Simulation summary

According to r²SCAN, tetragonal molybdenum zinc aluminum silicide Mo<sub>4</sub>Zn<sub>3</sub>Al<sub>8</sub>Si (P4/mmm, no. 123) has a V/N of 15 Å3/atom. At the r²SCAN level, rhombohedral CaHfZr<sub>2</sub>C<sub>2</sub>N<sub>2</sub> (R3m, no. 160) shows a V/N of 13 Å3/atom. According to r²SCAN, monoclinic barium iridium oxide Ba<sub>3</sub>IrO<sub>6</sub> (P2<sub>1</sub>/c, no. 14) has a V/N of 17 Å3/atom. At the r²SCAN level, PdZr7W16O64 (R3) shows a V/N of 17 Å3/atom.